Calculations on BaMg2Sn2 (P4/nmm) with r2SCAN yield a ΔEf of -0.57 eV atom⁻¹. Calculations on CoSbS (P2_13, cubic) (without spin polarization) with r2SCAN yield a ΔEf of -0.35 eV atom⁻¹. Calculations on PdSeS (Cc, monoclinic) with r²SCAN+rVV10 yield a ΔEf of -0.29 eV atom⁻¹. With r2SCAN, we obtain for Ru3ThNdSi3 (P4/nmm, tetragonal) a ΔEf of -0.93 eV atom⁻¹. With r²SCAN+U, we obtain for TiCrLaBaO6 (F-43m, cubic) a ΔEf of -3.27 eV atom⁻¹. With r²SCAN+U, we obtain for Mn2Y3As2F7 (P4mm, tetragonal) a ΔEf of -3.05 eV atom⁻¹. Calculations on BiAgOS (P4/nmm, tetragonal) with HSE06+D3 yield a ΔEf of -0.68 eV atom⁻¹. Calculations on Cu2PdCl4 (Cmce) with HSE06 yield a ΔEf of -0.59 eV atom⁻¹. Calculations on BiPdO2I (Cmcm) with r²SCAN+rVV10 yield a ΔEf of -0.75 eV atom⁻¹. Calculations on rhombohedral NiLaO3 with r²SCAN+U+rVV10 yield a ΔEf of -2.49 eV atom⁻¹. Calculations on scheelite-type NbEuO4 with r2SCAN yield a ΔEf of -3.15 eV atom⁻¹. With PBE, we obtain for AlPbB2O5F (Pmn2_1, orthorhombic) a ΔEf of -2.42 eV atom⁻¹. Calculations on LiAsF6 (Fm-3m, cubic) with r2SCAN yield a ΔEf of -2.57 eV atom⁻¹. Calculations on Mn3Zn2Al (P-3m1) with r2SCAN yield a ΔEf of -0.15 eV atom⁻¹. With PBE, we obtain for AlLi2B2F2 (R3m, rhombohedral) a ΔEf of -1.44 eV atom⁻¹. Calculations on alpha-Zn2BaP2 with r2SCAN yield a ΔEf of -0.84 eV atom⁻¹.